With r2SCAN+rVV10, we obtain for the (001) surface of strontium lanthanum bismuth sulfide (SrLaBi2S6) (space group P21/c, #14) (top layer Bi (out of BiS), then S, S (out of BiS) and Sr) a tensile surface stress averaged over directions of 0.8 N/m.
Calculations on a random solid solution of Sc0.877In0.123N (space group Fm-3m, #225) with DFT (r2SCAN) yield a mean nearest neighbour distances (Sc–N) of 2.25 Å and a mean nearest neighbour distances (In–N) of 2.31 Å.
With hybrid DFT (HSE06), we obtain for Pr vacancy in Pr2(HPO3)3·H2O (space group P21/c) (site 4e at 0.09 0.21 0.46) (remark: 4f levels left out) a transition level above valence band (-1/-3) of 4.38 eV and a transition level below conduction band (-1/-3) of 3.05 eV.
Calculations on a H interstitial (H_i) in platinum monosulfide (space group P42/m, #84) with hybrid DFT (HSE06) yield a transition level above valence band (+1/0) of 1.21 eV and a transition level below conduction band (+1/0) of 0.04 eV.